LAK on r2SCAN geometries run on glassy In2O3, O atom (bonded to 3 In; 3.71 Å from the defect) at interstitial H (charge -1; as a hydroxyl; nearest metals In at 2.4 Å, In at 2.6 Å, In at 2.6 Å, In at 2.9 Å and In at 2.9 Å) (remark: such values missed their lab check; a learned potential made the glass; it may ionize in a larger cell; metals trap two of the electrons, and in HSE06 such forms are almost never as stable as charge +1; includes a lasting rearrangement of the glass) finished: quadrupole coupling C_Q of ¹⁷O = 4.92 MHz
HSE06 on r2SCAN geometries run on In-Zn-O in the amorphous phase (In:Zn at. ratio 1:3), O atom (bonded to 3 In at 2.08 to 2.13 Å), defect-free, quenched sample 5 (remark: such values missed their lab check; a learned potential made the glass) finished: quadrupole coupling C_Q of ¹⁷O = 4.58 MHz
r2SCAN run on amorphous In-Ga oxide (In:Ga = 1:1), O atom (bonded to 1 In and 2 Ga at 1.78 to 2.14 Å), defect-free, quenched sample 8 (remark: such values missed their lab check; a learned potential made the glass) finished: quadrupole coupling C_Q of ¹⁷O = 5.97 MHz, field-gradient asymmetry η = 0.62
r2SCAN run on amorphous In-Ga-Zn oxide (In:Ga:Zn = 1:4:1), O atom (bonded to 2 In and 1 Ga at 1.87 to 2.15 Å), defect-free, quenched sample 5 (remark: such values missed their lab check; a learned potential made the glass) finished: quadrupole coupling C_Q of ¹⁷O = 6.94 MHz, field-gradient asymmetry η = 0.33
r2SCAN run on amorphous Ga-Zn oxide (Ga:Zn = 1:2), O atom (bonded to 4 Zn; 3.27 Å from the defect) at interstitial H (charge +1; as a hydroxyl; nearest metals Zn at 2.4 Å, Zn at 2.4 Å, Zn at 2.4 Å, Ga at 2.6 Å and Zn at 2.8 Å) (remark: such values missed their lab check; a learned potential made the glass; includes a lasting rearrangement of the glass) finished: quadrupole coupling C_Q of ¹⁷O = -2.13 MHz, field-gradient asymmetry η = 0.62
r2SCAN run on a-InGaZnO (In:Ga:Zn = 1:1:4), O atom (bonded to 2 In and 2 Zn; 3.45 Å from the defect) at an O vacancy (charge +2; the missing O was bonded to 2 In and 2 Zn; nearest metals Zn at 2.2 Å, Zn at 2.2 Å, Ga at 2.7 Å, In at 2.8 Å and In at 2.9 Å) (remark: such values missed their lab check; a learned potential made the glass) finished: quadrupole coupling C_Q of ¹⁷O = -2.78 MHz, field-gradient asymmetry η = 0.35
HSE06 on r2SCAN geometries run on Ga-Zn-O in the amorphous phase (Ga:Zn at. ratio 1:1), O atom (bonded to 2 Ga and 1 Zn; 2.80 Å from the defect) at an O vacancy holding one H (charge -1; as H on metal; the missing O was bonded to 2 Ga and 1 Zn; nearest metals Ga at 1.9 Å, Zn at 2.1 Å, Ga at 2.6 Å, Zn at 3.0 Å and Zn at 3.1 Å) (remark: such values missed their lab check; a learned potential made the glass; metals trap two of the electrons) finished: quadrupole coupling C_Q of ¹⁷O = 5.06 MHz
LAK on r2SCAN geometries run on amorphous In-Ga-Zn oxide (In:Ga:Zn = 5:1:6), O atom (bonded to 1 In and 2 Zn; to 1 In and 3 Zn without the defect; 2.79 Å from the defect) at an O vacancy (charge 0; the missing O was bonded to 2 In and 1 Ga; nearest metals In at 1.6 Å, Ga at 1.7 Å, In at 2.4 Å, Zn at 3.3 Å and In at 3.6 Å) (remark: such values missed their lab check; a learned potential made the glass; it may ionize in a larger cell) finished: quadrupole coupling C_Q of ¹⁷O = 2.62 MHz